DFT results

* Au1 O4 Sb1 (space group No. 15): DFT (r2SCAN) density 6.422 g/cm³, mean distance to the nearest neighbour 1.967 Å, lattice constant a 8.712 Å, lattice constant b 7.016 Å, lattice constant c 6.490 Å, β of the conventional cell 93.69 °
* Mg6 O8 Ti1 (space group No. 225): DFT (r2SCAN) density 3.570 g/cm³, mean distance to the nearest neighbour 2.035 Å, lattice constant a 8.427 Å, mean distance from the Ti site to its 6 nearest neighbours 1.954 Å
* Lu1 Mn3 Ti2 (space group No. 123): DFT (PBEsol) density 8.380 g/cm³, mean distance to the nearest neighbour 2.589 Å, lattice constant a 3.050 Å, lattice constant c 9.279 Å, mean distance from the Lu site to its 14 nearest neighbours 2.955 Å
* Ca3Al4Ga2 (space group P-62m): DFT (r2SCAN) density 3.132 g/cm³, mean distance to the nearest neighbour 2.848 Å, lattice constant a 7.059 Å, lattice constant c 4.516 Å, mean distance from the Ga site to its 9 nearest neighbours 2.963 Å